According to LAK, L12 NbRu3 in Pm-3m has an electronic density of states near the Fermi level (within about 0.4 eV) of 1.122 states/eV per atom.

At the HSE06 hybrid DFT level, the (11-20) surface of CoCu in R-3m (7.4 Å film) shows an E_vac − E_F of 4.33 eV.

At the DFT (PBEsol) level, Fe2PtCo4Ni2 in C2/m shows a formation energy per atom of -0.02 eV/atom.

At the optB88-vdW level, RuCu3Al8 in C222, no. 21 shows an electronic density of states near the Fermi level (within about 0.4 eV) of 0.399 states/eV per atom.

According to PET-OMat-S (machine-learned potential), a neutral Zn vacancy (VZn) (site 2 of 4) in IrCuZn6 in Pmm2, no. 25 (32 atoms per supercell, pure elements as reference) has a formation enthalpy of 0.80 eV.

At the r2SCAN meta-GGA level, Hf substituting for Ti (site 1 of 2) in TiAl3 in I4/mmm (12.5% Hf) shows an electronic density of states near the Fermi level (within about 0.4 eV) of 0.349 states/eV per atom.

According to HSE06 hybrid DFT, neutral antisite Al on the Ni sublattice (AlNi) (site 2 of 3) in RhCo2Ni3Al6 in Amm2, no. 38 (24-atom host supercell) has a spin polarisation in the vicinity of the Fermi level of -3.06 %, a net spin magnetization integrated over the cell of 4.494 Bohr magnetons and a maximum site-projected spin moment of 1.217 Bohr magnetons.

According to v2-sregTM, a (100)-oriented Sr2Pd2Bi3 surface in C2/m, no. 12 (15.9 Å thin film) has a theoretical band gap of 0.00 eV.

According to HSE06 hybrid DFT, TiRu2Ni in P4/mmm, no. 123 has a V/N of 12.9 Å^3/atom.

According to DFT (PBEsol), Nb4B2SnP in P-6m2 has an electronic density of states near the Fermi level (within about 0.4 eV) of 0.357 states/eV per atom.

At the r2SCAN+rVV10 level, a neutral Pd vacancy (site 1 of 5) in MgMnPd14 in P4/mmm (32-atom cell) (remark: doubtful) shows a net spin magnetization integrated over the cell of 14.77 Bohr magnetons.

According to HSE06 hybrid DFT, Co incorporated on the B sublattice (CoB) in wurtzite BP in P63mc, no. 186 (1 in every 24 substituted) has a substitution energy E_sub of 2.99 eV.